Relaxed structures from a DFT study of N on Si's site at the Si core of the basal 30° Shockley partial in SiC (P63mc)

They can include metastable forms and reference structures, such as a clean host or a free molecule. Learned potentials proposed many of the starting structures, and made any amorphous part.

The defect in the perfect supercell (C448NSi447, charge +1), relaxed in r2SCAN:
896
Lattice="18.6574 -20.1532 -1.5388 18.6574 20.1532 1.5388 0 0 12.3107" pbc="T T T"
Si 17.77 -17.65 0
C 17.771 -15.755 0
Si 15.993 -15.121 0
Si 21.321 -15.123 0
C 15.994 -13.233 0
C 21.322 -13.235 0
Si 14.216 -12.598 0
Si 19.546 -12.601 0
Si 24.877 -12.598 0
C 14.216 -10.704 0
C 19.546 -10.706 0
C 24.877 -10.704 0
Si 10.661 -10.077 0
Si 15.992 -10.08 0
Si 21.323 -10.08 0
Si 26.654 -10.078 0
C 10.659 -8.188 0
C 15.991 -8.191 0
C 21.323 -8.192 0
C 26.655 -8.189 0
Si 7.103 -7.555 0.001
Si 12.437 -7.558 0
Si 17.769 -7.56 0
Si 23.1 -7.559 0
Si 28.431 -7.558 0
C 7.094 -5.658 0.003
C 12.434 -5.663 0
C 17.768 -5.665 0
C 23.101 -5.664 0
C 28.434 -5.663 0
Si 5.317 -5.035 0.001
Si 10.657 -5.039 0.001
Si 15.991 -5.04 0
Si 21.323 -5.041 0
Si 26.655 -5.04 0
Si 31.985 -5.039 0
C 10.653 -3.15 0.001
C 15.99 -3.152 0
C 21.323 -3.152 0
C 26.657 -3.151 -0.001
C 31.99 -3.15 0
C 5.285 -3.147 0.018
Si 3.504 -2.501 -0.009
Si 8.877 -2.518 0.002
Si 14.213 -2.52 0
Si 19.546 -2.521 0
Si 24.878 -2.52 0
Si 30.209 -2.519 -0.001
C 3.552 -0.624 -0.008
C 8.881 -0.625 0
C 14.214 -0.625 0
C 19.546 -0.625 0
C 24.878 -0.625 0
C 30.21 -0.625 0
C 35.532 -0.624 0.004
Si 10.661 -0.001 0
Si 15.992 -0.002 0
Si 21.323 -0.002 0
Si 26.654 -0.001 0
Si 31.982 0.001 0
C 18.668 -18.309 1.522
Si 20.434 -17.65 1.538
C 20.434 -15.755 1.537
C 15.104 -15.742 1.539
Si 18.659 -15.123 1.537
C 13.327 -13.229 1.539
C 18.658 -13.236 1.538
C 23.987 -13.232 1.537
Si 16.881 -12.6 1.539
Si 22.211 -12.6 1.538
C 11.549 -10.701 1.539
C 16.881 -10.706 1.539
C 22.212 -10.705 1.538
Si 13.327 -10.079 1.539
Si 18.658 -10.08 1.539
Si 23.988 -10.079 1.538
C 7.992 -8.186 1.539
C 13.325 -8.19 1.539
C 18.657 -8.192 1.539
C 23.989 -8.191 1.539
C 29.321 -8.188 1.539
Si 9.77 -7.557 1.539
Si 15.103 -7.559 1.539
Si 20.434 -7.56 1.539
Si 25.766 -7.559 1.539
C 9.765 -5.661 1.539
C 15.101 -5.664 1.539
C 20.434 -5.665 1.539
C 25.767 -5.664 1.539
C 31.099 -5.662 1.539
Si 7.989 -5.037 1.539
Si 13.324 -5.04 1.539
Si 18.657 -5.041 1.539
Si 23.989 -5.04 1.539
Si 29.32 -5.039 1.539
C 13.322 -3.151 1.539
C 18.657 -3.152 1.539
C 23.99 -3.151 1.539
C 29.324 -3.15 1.539
C 7.979 -3.148 1.539
Si 6.203 -2.515 1.539
Si 11.546 -2.519 1.539
Si 16.88 -2.52 1.539
Si 22.212 -2.521 1.539
Si 27.544 -2.52 1.539
Si 32.867 -2.517 1.539
C 0.889 -0.817 1.539
C 6.214 -0.624 1.539
C 11.547 -0.625 1.539
C 16.88 -0.625 1.539
C 22.212 -0.625 1.539
C 27.544 -0.625 1.539
C 32.874 -0.624 1.539
Si 2.674 -0.053 1.539
Si 7.996 0 1.539
Si 13.326 -0.001 1.539
Si 18.657 -0.002 1.539
Si 23.989 -0.002 1.539
Si 29.319 0 1.539
Si 34.642 0.009 1.539
C 2.646 1.844 1.539
C 7.994 1.887 1.539
C 13.326 1.888 1.539
C 18.657 1.888 1.539
C 23.989 1.888 1.539
C 29.32 1.888 1.539
C 34.648 1.888 1.539
Si 4.437 2.501 1.539
Si 9.773 2.519 1.539
Si 15.104 2.519 1.539
Si 20.434 2.518 1.539
Si 25.765 2.519 1.539
Si 31.094 2.52 1.539
C 4.435 4.398 1.539
C 9.772 4.413 1.539
C 15.104 4.414 1.539
C 20.434 4.414 1.539
C 25.765 4.414 1.539
C 31.096 4.413 1.539
Si 7.996 5.037 1.539
Si 13.327 5.038 1.539
Si 18.657 5.037 1.539
Si 23.988 5.037 1.539
Si 29.318 5.038 1.539
C 7.996 6.925 1.539
C 13.328 6.928 1.538
C 18.658 6.927 1.538
C 23.988 6.927 1.539
C 29.319 6.926 1.539
Si 11.551 7.558 1.539
Si 16.881 7.557 1.539
Si 22.211 7.556 1.539
Si 27.541 7.558 1.539
C 11.552 9.453 1.539
C 16.881 9.454 1.539
C 22.21 9.453 1.539
C 27.541 9.453 1.539
Si 13.328 10.076 1.539
Si 18.657 10.072 1.539
Si 23.986 10.078 1.541
C 13.329 11.966 1.539
C 18.659 11.965 1.541
C 23.982 11.973 1.542
Si 15.104 12.596 1.539
Si 20.435 12.586 1.538
C 15.108 14.493 1.54
C 20.436 14.485 1.537
Si 18.682 15.12 1.578
Si 16.898 17.652 1.584
C 18.753 17.064 1.702
Si 17.772 -17.652 3.073
C 17.773 -15.756 3.072
Si 15.994 -15.121 3.076
Si 21.323 -15.12 3.077
C 15.994 -13.233 3.077
C 21.322 -13.233 3.076
Si 14.216 -12.598 3.078
Si 19.546 -12.6 3.077
Si 24.877 -12.598 3.077
C 14.215 -10.704 3.078
C 19.546 -10.706 3.077
C 24.877 -10.704 3.077
Si 10.661 -10.077 3.077
Si 15.992 -10.08 3.077
Si 21.323 -10.08 3.077
Si 26.654 -10.078 3.078
C 10.659 -8.188 3.077
C 15.991 -8.191 3.078
C 21.323 -8.192 3.077
C 26.655 -8.189 3.078
Si 7.103 -7.555 3.076
Si 12.437 -7.558 3.077
Si 17.769 -7.56 3.077
Si 23.1 -7.559 3.078
Si 28.431 -7.558 3.078
C 7.094 -5.658 3.075
C 12.434 -5.663 3.077
C 17.768 -5.665 3.078
C 23.101 -5.665 3.078
C 28.434 -5.663 3.078
Si 5.317 -5.035 3.077
Si 10.657 -5.039 3.077
Si 15.991 -5.04 3.078
Si 21.323 -5.041 3.078
Si 26.655 -5.04 3.078
Si 31.985 -5.039 3.077
C 10.653 -3.15 3.077
C 15.99 -3.152 3.078
C 21.323 -3.152 3.078
C 26.657 -3.151 3.078
C 31.99 -3.15 3.077
C 5.285 -3.147 3.059
Si 3.505 -2.501 3.087
Si 8.877 -2.518 3.076
Si 14.213 -2.52 3.078
Si 19.546 -2.521 3.078
Si 24.878 -2.52 3.078
Si 30.209 -2.519 3.078
C 3.552 -0.624 3.086
C 8.881 -0.625 3.077
C 14.213 -0.625 3.078
C 19.546 -0.625 3.078
C 24.878 -0.625 3.078
C 30.21 -0.625 3.078
C 35.532 -0.624 3.073
Si 5.335 0 3.08
Si 10.661 -0.001 3.078
Si 15.992 -0.002 3.078
Si 21.323 -0.002 3.078
Si 26.654 -0.001 3.078
Si 31.982 0.001 3.078
C 5.328 1.884 3.078
C 10.66 1.888 3.078
C 15.991 1.888 3.078
C 21.323 1.888 3.078
C 26.654 1.888 3.078
C 31.985 1.888 3.078
Si 7.108 2.519 3.077
Si 12.438 2.519 3.078
Si 17.769 2.518 3.078
Si 23.1 2.518 3.078
Si 28.43 2.519 3.078
Si 33.759 2.52 3.078
C 7.106 4.412 3.077
C 12.438 4.414 3.078
C 17.769 4.414 3.078
C 23.1 4.414 3.078
C 28.43 4.414 3.078
Si 5.329 5.033 3.077
Si 10.662 5.038 3.078
Si 15.992 5.037 3.078
Si 21.323 5.036 3.078
Si 26.653 5.038 3.078
Si 31.983 5.037 3.078
C 10.662 6.926 3.078
C 15.993 6.927 3.078
C 21.323 6.927 3.078
C 26.653 6.927 3.078
Si 8.885 7.557 3.078
Si 14.216 7.557 3.078
Si 19.546 7.555 3.078
Si 24.876 7.558 3.078
Si 30.207 7.557 3.078
C 8.886 9.451 3.078
C 14.216 9.453 3.078
C 19.546 9.453 3.078
C 24.875 9.455 3.078
Si 10.662 10.075 3.078
Si 15.992 10.074 3.078
Si 21.323 10.072 3.078
Si 26.653 10.077 3.078
C 15.993 11.966 3.078
C 21.319 11.964 3.078
Si 12.439 12.595 3.078
Si 17.769 12.586 3.078
Si 23.087 12.605 3.078
C 17.769 14.485 3.078
C 23.068 14.522 3.078
Si 15.989 15.11 3.078
Si 21.276 15.12 3.078
C 15.989 17 3.078
C 21.128 17.065 3.078
N 19.548 17.618 3.078
C 18.754 17.064 4.452
C 18.661 -18.27 4.616
Si 20.436 -17.633 4.618
C 15.106 -15.742 4.616
C 20.435 -15.743 4.617
Si 18.658 -15.121 4.615
C 13.327 -13.229 4.616
C 18.657 -13.234 4.615
C 23.988 -13.229 4.616
Si 16.881 -12.599 4.616
Si 22.211 -12.598 4.616
C 11.549 -10.701 4.616
C 16.88 -10.705 4.616
C 22.211 -10.704 4.616
Si 13.326 -10.078 4.616
Si 18.657 -10.08 4.616
Si 23.989 -10.079 4.616
C 7.992 -8.186 4.615
C 13.325 -8.19 4.616
C 18.657 -8.192 4.616
C 23.989 -8.191 4.616
C 29.322 -8.188 4.617
Si 9.77 -7.557 4.616
Si 15.103 -7.559 4.616
Si 20.434 -7.56 4.616
Si 25.766 -7.559 4.617
C 9.765 -5.662 4.615
C 15.101 -5.664 4.616
C 20.434 -5.665 4.616
C 25.768 -5.664 4.617
C 31.101 -5.661 4.617
Si 7.989 -5.039 4.614
Si 13.324 -5.04 4.616
Si 18.657 -5.041 4.616
Si 23.989 -5.04 4.617
Si 29.322 -5.039 4.617
C 7.978 -3.15 4.61
C 13.322 -3.151 4.616
C 18.657 -3.152 4.617
C 23.991 -3.152 4.617
C 29.325 -3.15 4.617
Si 6.201 -2.517 4.611
Si 11.546 -2.519 4.616
Si 16.879 -2.52 4.617
Si 22.212 -2.521 4.617
Si 27.545 -2.52 4.617
Si 32.889 -2.516 4.605
C 0.896 -0.624 4.622
C 6.215 -0.625 4.616
C 11.547 -0.625 4.616
C 16.88 -0.625 4.617
C 22.212 -0.625 4.617
C 27.545 -0.625 4.617
C 32.877 -0.625 4.615
Si 2.67 0.01 4.623
Si 7.996 -0.001 4.616
Si 13.326 -0.001 4.616
Si 18.657 -0.002 4.617
Si 23.989 -0.002 4.617
Si 29.32 0 4.617
Si 34.646 0 4.619
C 2.667 1.888 4.619
C 7.994 1.887 4.616
C 13.326 1.888 4.616
C 18.657 1.888 4.617
C 23.989 1.888 4.617
C 29.32 1.888 4.617
C 34.652 1.883 4.614
Si 4.445 2.52 4.618
Si 9.773 2.519 4.616
Si 15.104 2.519 4.617
Si 20.434 2.518 4.617
Si 25.765 2.519 4.617
Si 31.095 2.52 4.617
C 4.442 4.411 4.617
C 9.772 4.413 4.616
C 15.104 4.414 4.617
C 20.434 4.414 4.616
C 25.765 4.414 4.617
C 31.096 4.413 4.617
Si 7.996 5.037 4.616
Si 13.327 5.038 4.617
Si 18.657 5.037 4.617
Si 23.988 5.037 4.616
Si 29.318 5.038 4.617
C 7.996 6.925 4.616
C 13.328 6.928 4.617
C 18.658 6.927 4.617
C 23.988 6.927 4.616
C 29.319 6.926 4.617
Si 11.551 7.558 4.617
Si 16.881 7.557 4.617
Si 22.211 7.556 4.617
Si 27.541 7.558 4.616
C 11.552 9.453 4.617
C 16.881 9.454 4.617
C 22.21 9.453 4.617
C 27.541 9.453 4.616
Si 13.328 10.076 4.617
Si 18.657 10.072 4.617
Si 23.986 10.078 4.615
C 13.329 11.966 4.616
C 18.659 11.965 4.615
C 23.982 11.973 4.613
Si 15.104 12.596 4.616
Si 20.435 12.586 4.617
C 15.108 14.493 4.615
C 20.436 14.485 4.618
Si 18.682 15.121 4.577
Si 16.898 17.652 4.571
Si 18.654 20.099 4.624
C 32.005 -3.149 6.15
Si 17.776 12.606 6.146
C 17.787 14.524 6.133
Si 16.002 15.119 6.146
C 16.035 17.008 6.131
Si 19.579 17.652 6.124
Si 17.769 -17.635 6.155
C 17.77 -15.744 6.155
Si 15.993 -15.117 6.155
Si 21.324 -15.116 6.155
C 15.992 -13.23 6.155
C 21.323 -13.23 6.155
Si 14.215 -12.597 6.155
Si 19.545 -12.6 6.155
Si 24.877 -12.596 6.155
C 14.215 -10.703 6.155
C 19.545 -10.706 6.155
C 24.878 -10.702 6.155
Si 10.661 -10.078 6.155
Si 15.992 -10.079 6.155
Si 21.323 -10.08 6.155
Si 26.655 -10.078 6.155
C 10.659 -8.188 6.155
C 15.991 -8.191 6.155
C 21.323 -8.192 6.155
C 26.656 -8.189 6.155
Si 7.107 -7.558 6.155
Si 12.437 -7.558 6.155
Si 17.769 -7.56 6.155
Si 23.1 -7.559 6.155
Si 28.433 -7.558 6.156
C 7.104 -5.663 6.155
C 12.434 -5.663 6.155
C 17.767 -5.665 6.155
C 23.101 -5.665 6.155
C 28.436 -5.662 6.156
Si 5.331 -5.04 6.156
Si 10.657 -5.04 6.154
Si 15.99 -5.04 6.155
Si 21.323 -5.041 6.155
Si 26.656 -5.04 6.156
Si 31.993 -5.038 6.153
C 5.326 -3.151 6.155
C 10.653 -3.151 6.153
C 15.989 -3.152 6.155
C 21.323 -3.152 6.155
C 26.659 -3.151 6.156
Si 3.557 -2.517 6.161
Si 8.876 -2.519 6.153
Si 14.212 -2.52 6.155
Si 19.546 -2.521 6.155
Si 24.879 -2.52 6.156
Si 30.218 -2.519 6.153
C 3.553 -0.624 6.156
C 8.881 -0.625 6.155
C 14.213 -0.625 6.155
C 19.546 -0.625 6.155
C 24.879 -0.625 6.155
C 30.212 -0.625 6.155
C 35.542 -0.624 6.154
Si 0.001 0 6.16
Si 5.333 0.002 6.157
Si 10.661 -0.001 6.155
Si 15.991 -0.002 6.155
Si 21.323 -0.002 6.155
Si 26.655 -0.001 6.156
Si 31.985 0 6.156
C 5.331 1.887 6.156
C 10.66 1.887 6.155
C 15.991 1.888 6.155
C 21.323 1.888 6.155
C 26.655 1.888 6.155
C 31.987 1.887 6.155
Si 7.109 2.52 6.155
Si 12.438 2.519 6.155
Si 17.769 2.518 6.155
Si 23.1 2.518 6.155
Si 28.43 2.519 6.156
Si 33.762 2.519 6.155
C 7.108 4.413 6.155
C 12.438 4.414 6.155
C 17.769 4.414 6.155
C 23.1 4.414 6.155
C 28.431 4.414 6.156
Si 5.332 5.038 6.155
Si 10.662 5.038 6.155
Si 15.992 5.037 6.155
Si 21.323 5.037 6.155
Si 26.653 5.038 6.155
Si 31.985 5.037 6.155
C 10.662 6.927 6.155
C 15.993 6.928 6.156
C 21.323 6.927 6.155
C 26.653 6.927 6.155
Si 8.885 7.557 6.155
Si 14.216 7.559 6.155
Si 19.546 7.557 6.156
Si 24.876 7.558 6.155
Si 30.207 7.557 6.155
C 8.886 9.452 6.155
C 14.219 9.456 6.155
C 19.546 9.454 6.156
C 24.875 9.455 6.154
Si 10.663 10.076 6.155
Si 15.995 10.079 6.155
Si 21.323 10.073 6.156
Si 26.653 10.076 6.154
C 16 11.975 6.154
C 21.322 11.966 6.156
Si 12.44 12.596 6.156
Si 23.099 12.595 6.156
C 23.096 14.491 6.156
Si 21.326 15.109 6.159
C 21.325 16.999 6.162
C 18.661 -18.27 7.695
Si 20.436 -17.633 7.693
C 15.106 -15.742 7.695
C 20.435 -15.743 7.694
Si 18.658 -15.121 7.696
C 13.327 -13.228 7.694
C 18.657 -13.234 7.695
C 23.988 -13.229 7.694
Si 16.881 -12.599 7.694
Si 22.211 -12.598 7.695
C 11.549 -10.701 7.694
C 16.88 -10.705 7.694
C 22.211 -10.704 7.694
Si 13.326 -10.078 7.694
Si 18.657 -10.08 7.694
Si 23.989 -10.079 7.694
C 7.994 -8.188 7.694
C 13.325 -8.19 7.694
C 18.657 -8.192 7.694
C 23.989 -8.191 7.694
C 29.323 -8.187 7.694
Si 9.772 -7.558 7.694
Si 15.102 -7.559 7.694
Si 20.434 -7.56 7.694
Si 25.766 -7.559 7.694
C 9.769 -5.663 7.694
C 15.1 -5.664 7.694
C 20.434 -5.665 7.694
C 25.767 -5.664 7.694
C 31.107 -5.66 7.694
Si 7.994 -5.04 7.694
Si 13.323 -5.04 7.694
Si 18.657 -5.041 7.694
Si 23.989 -5.04 7.694
Si 29.325 -5.039 7.694
C 7.991 -3.151 7.694
C 13.32 -3.151 7.694
C 18.656 -3.152 7.694
C 23.99 -3.152 7.694
C 29.333 -3.15 7.694
Si 6.219 -2.519 7.694
Si 11.543 -2.52 7.694
Si 16.879 -2.521 7.694
Si 22.212 -2.521 7.694
Si 27.549 -2.52 7.694
Si 32.884 -2.517 7.694
C 0.891 -0.625 7.694
C 6.217 -0.625 7.694
C 11.546 -0.625 7.694
C 16.88 -0.625 7.694
C 22.212 -0.625 7.694
C 27.546 -0.625 7.694
C 32.877 -0.624 7.694
Si 2.668 0.003 7.694
Si 7.997 0 7.694
Si 13.325 -0.001 7.694
Si 18.657 -0.002 7.694
Si 23.989 -0.001 7.694
Si 29.321 -0.001 7.694
Si 34.65 0.001 7.694
C 2.667 1.887 7.694
C 7.995 1.888 7.694
C 13.325 1.888 7.694
C 18.657 1.888 7.694
C 23.989 1.888 7.694
C 29.321 1.887 7.694
C 34.652 1.886 7.694
Si 4.445 2.521 7.694
Si 9.774 2.519 7.694
Si 15.103 2.519 7.694
Si 20.434 2.518 7.694
Si 25.765 2.519 7.694
Si 31.097 2.519 7.694
C 4.443 4.413 7.694
C 9.773 4.414 7.694
C 15.103 4.415 7.694
C 20.434 4.414 7.694
C 25.765 4.414 7.694
C 31.097 4.413 7.694
Si 7.997 5.038 7.694
Si 13.327 5.038 7.694
Si 18.657 5.037 7.694
Si 23.988 5.037 7.694
Si 29.319 5.038 7.694
C 7.997 6.926 7.694
C 13.328 6.928 7.694
C 18.657 6.929 7.694
C 23.988 6.928 7.694
C 29.319 6.926 7.694
Si 11.551 7.558 7.694
Si 16.881 7.559 7.694
Si 22.211 7.557 7.694
Si 27.542 7.557 7.694
C 11.553 9.454 7.694
C 16.882 9.457 7.694
C 22.211 9.453 7.694
C 27.54 9.453 7.694
Si 13.329 10.078 7.694
Si 18.656 10.08 7.693
Si 23.988 10.075 7.694
C 13.333 11.969 7.694
C 18.657 11.976 7.691
C 23.986 11.965 7.694
Si 15.108 12.6 7.693
Si 20.436 12.595 7.695
C 15.118 14.498 7.69
C 20.437 14.492 7.694
Si 18.666 15.119 7.688
C 18.666 17.007 7.664
Si 16.891 17.639 7.687
Si 17.772 -17.652 9.238
C 17.773 -15.756 9.239
Si 15.994 -15.121 9.234
Si 21.323 -15.12 9.234
C 15.994 -13.233 9.233
C 21.322 -13.233 9.234
Si 14.216 -12.598 9.233
Si 19.546 -12.6 9.234
Si 24.877 -12.598 9.234
C 14.215 -10.704 9.233
C 19.546 -10.706 9.233
C 24.877 -10.703 9.233
Si 10.661 -10.078 9.233
Si 15.992 -10.079 9.233
Si 21.323 -10.08 9.233
Si 26.655 -10.078 9.233
C 10.659 -8.188 9.234
C 15.991 -8.191 9.233
C 21.323 -8.192 9.233
C 26.656 -8.189 9.233
Si 7.107 -7.558 9.233
Si 12.437 -7.558 9.233
Si 17.769 -7.56 9.233
Si 23.1 -7.559 9.233
Si 28.433 -7.558 9.233
C 7.104 -5.663 9.233
C 12.434 -5.663 9.234
C 17.767 -5.665 9.233
C 23.101 -5.665 9.233
C 28.435 -5.663 9.232
Si 5.331 -5.04 9.232
Si 10.657 -5.04 9.234
Si 15.99 -5.04 9.233
Si 21.323 -5.041 9.233
Si 26.656 -5.04 9.232
Si 31.993 -5.038 9.235
C 5.326 -3.151 9.233
C 10.653 -3.151 9.235
C 15.989 -3.152 9.233
C 21.323 -3.152 9.233
C 26.659 -3.151 9.232
C 32.005 -3.149 9.239
Si 3.557 -2.517 9.227
Si 8.876 -2.519 9.236
Si 14.212 -2.52 9.233
Si 19.546 -2.521 9.233
Si 24.879 -2.52 9.232
Si 30.218 -2.519 9.236
C 3.553 -0.624 9.232
C 8.881 -0.625 9.234
C 14.213 -0.625 9.233
C 19.546 -0.625 9.233
C 24.879 -0.625 9.233
C 30.212 -0.625 9.233
C 35.542 -0.624 9.235
Si 0.001 0 9.229
Si 5.333 0.002 9.232
Si 10.661 -0.001 9.233
Si 15.991 -0.002 9.233
Si 21.323 -0.002 9.233
Si 26.655 -0.001 9.233
Si 31.985 0 9.233
C 5.331 1.887 9.233
C 10.66 1.888 9.233
C 15.991 1.888 9.233
C 21.323 1.888 9.233
C 26.655 1.888 9.233
C 31.987 1.887 9.234
Si 7.109 2.52 9.233
Si 12.438 2.519 9.233
Si 17.769 2.519 9.233
Si 23.1 2.519 9.233
Si 28.43 2.519 9.233
Si 33.762 2.519 9.233
C 7.108 4.413 9.233
C 12.438 4.415 9.233
C 17.769 4.415 9.233
C 23.1 4.415 9.233
C 28.431 4.413 9.233
Si 5.332 5.038 9.233
Si 10.662 5.038 9.233
Si 15.992 5.038 9.233
Si 21.322 5.037 9.233
Si 26.653 5.037 9.233
Si 31.985 5.037 9.233
C 10.662 6.927 9.233
C 15.993 6.929 9.233
C 21.322 6.928 9.233
C 26.654 6.927 9.233
Si 8.886 7.558 9.233
Si 14.216 7.559 9.233
Si 19.545 7.559 9.233
Si 24.877 7.557 9.233
Si 30.207 7.557 9.233
C 8.886 9.452 9.233
C 14.218 9.455 9.233
C 19.544 9.459 9.233
C 24.876 9.453 9.233
Si 10.663 10.076 9.233
Si 15.993 10.079 9.233
Si 21.323 10.075 9.233
Si 26.653 10.075 9.233
C 15.996 11.972 9.233
C 21.323 11.966 9.233
Si 12.443 12.597 9.233
Si 17.772 12.602 9.233
Si 23.1 12.594 9.233
C 17.779 14.502 9.233
C 23.099 14.491 9.233
Si 16 15.119 9.233
Si 21.327 15.112 9.233
C 16.009 17.008 9.233
C 21.323 17.002 9.233
Si 19.555 17.639 9.233
C 18.668 -18.309 10.789
Si 20.435 -17.65 10.773
C 20.434 -15.755 10.773
C 15.104 -15.742 10.772
Si 18.659 -15.123 10.774
C 13.327 -13.229 10.772
C 18.658 -13.236 10.772
C 23.987 -13.232 10.773
Si 16.881 -12.6 10.772
Si 22.211 -12.6 10.772
C 11.549 -10.701 10.772
C 16.881 -10.706 10.772
C 22.212 -10.705 10.772
Si 13.327 -10.079 10.772
Si 18.657 -10.08 10.772
Si 23.989 -10.079 10.772
C 7.992 -8.186 10.774
C 13.325 -8.19 10.772
C 18.657 -8.192 10.772
C 23.989 -8.191 10.772
C 29.322 -8.188 10.772
Si 9.77 -7.557 10.773
Si 15.103 -7.559 10.772
Si 20.434 -7.56 10.772
Si 25.766 -7.559 10.772
C 9.765 -5.662 10.773
C 15.101 -5.664 10.772
C 20.434 -5.665 10.772
C 25.767 -5.664 10.771
C 31.101 -5.661 10.771
Si 7.989 -5.039 10.774
Si 13.324 -5.04 10.772
Si 18.657 -5.041 10.772
Si 23.989 -5.04 10.771
Si 29.322 -5.039 10.771
C 7.978 -3.15 10.779
C 13.322 -3.151 10.772
C 18.657 -3.152 10.772
C 23.991 -3.151 10.771
C 29.325 -3.15 10.771
Si 6.201 -2.517 10.777
Si 11.546 -2.519 10.773
Si 16.879 -2.52 10.772
Si 22.212 -2.521 10.771
Si 27.545 -2.52 10.771
Si 32.889 -2.516 10.783
C 0.896 -0.625 10.767
C 6.215 -0.625 10.772
C 11.547 -0.625 10.772
C 16.88 -0.625 10.772
C 22.212 -0.625 10.772
C 27.545 -0.625 10.772
C 32.877 -0.625 10.773
Si 2.67 0.01 10.765
Si 7.996 0 10.772
Si 13.326 -0.001 10.772
Si 18.657 -0.002 10.772
Si 23.989 -0.001 10.771
Si 29.32 0 10.771
Si 34.646 0 10.769
C 2.667 1.888 10.77
C 7.994 1.887 10.772
C 13.326 1.888 10.772
C 18.657 1.888 10.772
C 23.989 1.888 10.772
C 29.32 1.888 10.772
C 34.652 1.883 10.774
Si 4.445 2.52 10.77
Si 9.773 2.519 10.772
Si 15.104 2.519 10.772
Si 20.434 2.518 10.772
Si 25.765 2.519 10.772
Si 31.095 2.52 10.771
C 4.442 4.411 10.771
C 9.772 4.413 10.772
C 15.104 4.415 10.772
C 20.434 4.414 10.772
C 25.765 4.414 10.772
C 31.096 4.413 10.772
Si 7.996 5.038 10.772
Si 13.327 5.038 10.772
Si 18.657 5.037 10.771
Si 23.988 5.037 10.772
Si 29.318 5.038 10.772
C 7.996 6.925 10.772
C 13.328 6.928 10.772
C 18.657 6.929 10.771
C 23.988 6.928 10.772
C 29.319 6.926 10.772
Si 11.551 7.558 10.772
Si 16.881 7.559 10.772
Si 22.211 7.557 10.772
Si 27.541 7.557 10.772
C 11.553 9.454 10.772
C 16.882 9.457 10.772
C 22.211 9.453 10.771
C 27.54 9.453 10.772
Si 13.329 10.078 10.772
Si 18.656 10.08 10.773
Si 23.988 10.075 10.772
C 13.333 11.969 10.772
C 18.657 11.976 10.775
C 23.986 11.965 10.772
Si 15.108 12.6 10.773
Si 20.436 12.595 10.771
C 15.118 14.498 10.776
C 20.437 14.492 10.772
Si 18.666 15.119 10.778
C 18.666 17.007 10.802
Si 16.891 17.639 10.779
Si 5.335 0 12.308
C 5.328 1.884 12.31
C 10.66 1.888 12.311
C 15.991 1.888 12.311
C 21.323 1.888 12.31
C 26.654 1.888 12.31
C 31.985 1.888 12.311
Si 7.108 2.519 12.311
Si 12.438 2.519 12.311
Si 17.769 2.518 12.31
Si 23.1 2.518 12.31
Si 28.43 2.519 12.31
Si 33.759 2.52 12.31
C 7.106 4.412 12.311
C 12.438 4.414 12.311
C 17.769 4.415 12.31
C 23.1 4.414 12.311
C 28.431 4.414 12.311
Si 5.329 5.033 12.311
Si 10.662 5.038 12.311
Si 15.992 5.038 12.31
Si 21.323 5.037 12.311
Si 26.653 5.038 12.311
Si 31.983 5.037 12.311
C 10.662 6.927 12.311
C 15.993 6.928 12.31
C 21.323 6.927 12.31
C 26.653 6.927 12.311
Si 8.885 7.557 12.311
Si 14.217 7.559 12.311
Si 19.546 7.557 12.31
Si 24.876 7.558 12.311
Si 30.207 7.557 12.311
C 8.886 9.452 12.311
C 14.219 9.456 12.311
C 19.546 9.454 12.31
C 24.875 9.455 12.312
Si 10.663 10.076 12.311
Si 15.995 10.079 12.311
Si 21.323 10.073 12.31
Si 26.652 10.077 12.312
C 16 11.975 12.312
C 21.322 11.966 12.31
Si 12.44 12.596 12.31
Si 17.776 12.606 12.32
Si 23.099 12.595 12.31
C 17.787 14.524 12.332
C 23.096 14.491 12.31
Si 16.002 15.119 12.32
Si 21.326 15.109 12.307
C 16.035 17.008 12.335
C 21.325 16.999 12.304
Si 19.579 17.652 12.341
Si 18.654 20.099 13.842
